At the PBEsol level, alpha-Sr₂VO₄ (remark: doubtful) shows a density of electronic states g(E) within roughly 0.4 eV on either side of the Fermi level of 0.406 states/eV per atom. At the PBE level, PbAs₂S₄ (space group Pnma) (uniaxial [001] strain of -1.5%) shows a me* of 0.27 m_e. According to GFN1-xTB (tight binding), IrNi₃Si₄ (space group Pm) ((010) plane strained biaxially by +1.5%) (remark: doubtful: it relaxed to a cell whose proportions differ from the given one's by over 8%) has an elastic strain energy of 2.521 meV atom⁻¹ and a mean in-plane stress (negative in compression) of 1.978 GPa. According to PBE, PbZnSeTe (space group R3m) has a volume of 30 Å³ per atom. At the PBEsol level, PbSnSbCl (space group R3m) ((0001) plane strained biaxially by +1%) shows a wavenumber of the lowest-lying optical phonon at the Brillouin zone centre (negative if imaginary) of 55.78 1/cm. At the PBE level, an isolated sheet of TaWSe₄ shows a mean nearest-neighbour (NN) spacing of 2.583 Å, a thickness between the outermost atoms of 3.776 Å, a unit cell dimension a of 3.303 Å, a lattice constant b of 6.111 Å and an average of the 8 shortest interatomic distances from the Ta site of 2.706 Å. At the PET-OMAD-S (machine-learned potential) level, ScTlS₂ (space group P6₃/mmc) ((101̄0) plane strained biaxially by -2%) shows a volume of 22 Å³ per atom. According to MACE-MPA-0 (machine-learned potential), ordered TiGa₀.₅Al₀.₅ (space group P4/mmm) ((001) plane strained biaxially by +1.5%) has an elastic strain energy of 3.386 meV atom⁻¹ and a mean in-plane stress (negative in compression) of 2.238 GPa. At the PBE+D3(BJ) level, SnSb₂O₄ (space group R3̄m) shows a unit cell dimension a of 3.537 Å, a c lattice constant of 30.88 Å, a ρ_calc of 6.345 g/cm^3, a mean nearest-neighbour (NN) spacing of 2.336 Å, a shortest O–neighbor distance in the first coordination shell of 2.217 Å and a maximum first-shell bond length around oxygen of 2.592 Å. According to RPBE, TiCuAl (space group I4mm) has a density of electronic states g(E) within roughly 0.2 eV on either side of the Fermi level of 0.721 states/eV per atom and a mean Fermi speed of 3.021 10⁵ m/s. At the PBE level, ordered Sn₀.₅Ge₀.₂₅Si₀.₂₅ (space group P3m1) shows a formation energy of 0.1 eV/atom. According to PBE+D3(BJ), ordered GaSe₀.₅S₀.₅ (space group R3m) has a calculated band gap Eg of 1.2 eV.